Computed values

| crystal | system | functional | remark | dissociation energy at 0 K [eV] |
|---|---|---|---|---|
| the gas-phase dissociation WClBr2⁻ → WClBr⁻ + Br | - | ωB97M-V//ωB97X-D3(BJ) | not checked against measurements; a ground state's spin is unsure | 3.89 |
| reaction ZrH4⁺(g, rearranged) → ZrH3(g) + H⁺(g) | - | ωB97M-V//ωB97X-D3(BJ) | not checked against measurements | 8.28 |
| the gas-phase dissociation RuHCl3⁺ (rearranged) → RuCl3 + H⁺ | - | ωB97M-V//ωB97X-D3(BJ) | not checked against measurements; a ground state's spin is unsure | 6.47 |
| gas-phase dissociation InCl3(NCMe)⁺ → InCl3 + MeCN⁺ | NCMe: acetonitrile | ωB97M-V//ωB97X-D3(BJ) | not checked against measurements | 2.97 |
| gas-phase dissociation TiF2(NMe2)2⁺ → TiF2(NMe2)⁺ + NMe2 | - | ωB97M-V//ωB97X-D3(BJ) | not checked against measurements | 2.90 |
| gas-phase dissociation IrCp(C2H4)⁺ → Ir(C2H4)⁺ + Cp | - | ωB97M-V//ωB97X-D3(BJ) | not checked against measurements | 4.49 |
| gas-phase dissociation MoO2(NEt2)⁻ → MoO2 + NEt2⁻ | - | ωB97M-V//ωB97X-D3(BJ) | not checked against measurements | 4.79 |
| gas-phase dissociation HfI(NMe2)3⁺ → Hf(NMe2)3⁺ + I | - | ωB97M-V//ωB97X-D3(BJ) | not checked against measurements | 1.95 |